a-InGaO (In:Ga = 1:5), Ga atom (bonded to 5 O at 1.89 to 1.97 Å), defect-free, quenched sample 4 | LAK on r2SCAN geometries (remark: such values missed their lab check; a learned potential made the glass) | ⁷¹Ga quadrupole coupling constant (C_Q) 19.9 MHz
gaseous SiS, name: silicon monosulfide | G0W0@ωB97X-D3(BJ)//ωB97X-D3(BJ) | binding energy of occupied level 1, counted from the highest, with levels of like energy grouped 10.6 eV | binding energy of occupied level 2, counted from the highest, with levels of like energy grouped 14.8 eV